Computed values

GaAs (gallium(III) arsenide), complex formed by a gallium vacancy and tin replacing gallium (V_Ga–Sn_Ga), charge -1, spin 1/2, about C1 symmetry, nucleus: As with 3 Ga at 2.45 to 2.46 Å, with the most spin
functional: r2SCAN on HSE06 geometries
remark: probably depends on the cell's size; sensitive to the k-mesh; the isotropic part lacks core polarization; in a test radical the isotropic part was over 25% off the all-electron value
Fermi contact hyperfine constant of ⁷⁵As: 342 MHz
⁷⁵As dipolar hyperfine coupling A_dip (A∥ = A_iso + 2A_dip): 133 MHz